| Formula | Space group | System | Method | Remark | Surface energy γ [J/m^2] |
|---|---|---|---|---|---|
| TiW<sub>2</sub>Mn | F-43m | (110) slab, 8.6 Å film | optB86b-vdW | doubtful: it includes the strain energy of another functional's geometry | 3.19 |